Computed values

With one-shot HSE06 on r2SCAN+rVV10 orbitals and geometries, we obtain for an unsupported (001) nanosheet comprising 6 cationic layers of orthorhombic Pca21-HfO2 (bulk P ∥ c, 2 H2O/face taken up in a 26 Å² cell, P+ and P− faces as cut) (remark: the same calculation in r2SCAN+rVV10 missed its lab check; the film left that phase as it relaxed, and what it became depends on the search; rough, as the bare film leaves this phase) a ΔE per adsorbed H2O with respect to the clean film (negative when adsorption is favored) of -1.205 eV.
With one-shot HSE06 on r2SCAN+rVV10 orbitals and geometries, we obtain for a free-standing (111) film of 5 cation layers cut from cubic (Fm-3m) ZrO2 (with 2 H2O taken up on each face per 45 Å² cell) (remark: the same calculation in r2SCAN+rVV10 missed its lab check; the film left that phase as it relaxed, and what it became depends on the search; the bare film was held to its symmetry) a ΔE per adsorbed H2O with respect to the clean film (negative when adsorption is favored) of -1.342 eV.